When the (10-10) surface of BaIr (space group P63/mmc) (11.3 Å film) is calculated with DFT-r2SCAN (remark: doubtful: the cells may differ in a second way, such as a distortion that only some of them made, so their differences needn't come from the stated change), the E_surf is 0.80 J m⁻².
When Mo₁₃V₂ (space group P1̄, triclinic) is calculated with PET-OMAD-S (machine-learned potential), the lowest zone-center optical phonon frequency (negative if imaginary) is 147.9 cm⁻¹.
We ran r²SCAN+D3(BJ) on the V_Ag (q = 0) defect (site 2 of 3) in Ag₆Cu (space group I4/mmm, tetragonal) (35-atom simulation cell) and found that its density of states N(E) averaged over approximately EF ± 0.4 eV is 0.255 states/eV per atom.
When a (100)-oriented film of P₄Pd₂Sr (roughly 10 angstroms thick, using the ordered phase's crystallographic axes, outermost phosphorus atoms replaced by antimony) is calculated with DFT-HSE06 (remark: doubtful), the density of states N(E) averaged over approximately EF ± 0.2 eV is 0.105 states/eV per atom.